First-principles data

[DFT-r2SCAN] Sr3(AsO4)2 (space group R-3m): modulus of elasticity in shear = 44 GPa, Young's modulus = 115 GPa
[r2SCAN+rVV10] Tl₂Ca₂Te₃ (space group R3̄m, No. 166): modulus of elasticity in shear = 18 GPa, Young's modulus = 46 GPa
[r2SCAN+rVV10] Bi₂MoO₅Cl₂ (space group P2/c, No. 13): modulus of elasticity in shear = 27 GPa, Young's modulus = 67 GPa
[DFT-r2SCAN] NdThGeTaO8 (space group C2): modulus of elasticity in shear = 48.7 GPa, Young's modulus = 133 GPa
[DFT-r2SCAN] LiWIn26P26 (space group Cm): modulus of elasticity in shear = 29 GPa, Young's modulus = 76 GPa
[DFT-PBEsol] Sc₁₄Sn₄B₁₈N₃ (space group P3̄m1, No. 164): modulus of elasticity in shear = 124 GPa, Young's modulus = 292 GPa
[DFT-r2SCAN] W₈Fe₂Al (space group P4/nmm, No. 129): modulus of elasticity in shear = 134 GPa, Young's modulus = 343 GPa
[DFT-r2SCAN] ZrAl2Ge (space group Pmma): modulus of elasticity in shear = 55 GPa, Young's modulus = 141 GPa